DFT results

At the DFT-HSE06 level, a Cr-on-Mg substitution in a-Al28.57Mg14.29O57.14 (remark: this method missed its lab check; a learned potential made the glass; often inside a band) shows a standard deviation over sites of the vertical charge transition level above the VBM, charge +1 to +2 of 0.29 eV.
At the DFT-r2SCAN level, La4Ir2S (lanthanum iridium sulfide) in C2/m, No. 12 shows an EFG tensor eigenvalue Vzz for Ir of -8.08 ×10²¹ V/m², an asymmetry parameter η of the Ir EFG tensor of 0.21, a modulus of the iridium nuclear quadrupole coupling e²Qq/h of 159 MHz and a highest NQR transition frequency for Ir of 80.3 MHz.
At the r²SCAN with HSE06 band edges level, a vacant O site in cubic Y2O3 in Ia-3, No. 206 (remark: further charges may be stable) shows a 0–0 transition energy for hole capture starting from charge state +1 of 2.97 eV.
At the r²SCAN+U level, FePO4·H2O in C2/c shows a Fe rms displacement from equilibrium along a, ⟨u_a²⟩^(1/2), at 298 K of 0.073 Å, an RMS atomic displacement (Fe, b axis, 298 K) of 0.075 Å, a root-mean-square displacement of iron along the c axis at 298 K of 0.071 Å, a H rms displacement from equilibrium along a, ⟨u_a²⟩^(1/2), at 298 K of 0.147 Å, an RMS atomic displacement (H, b axis, 298 K) of 0.141 Å and a root-mean-square displacement of hydrogen along the c axis at 298 K of 0.145 Å.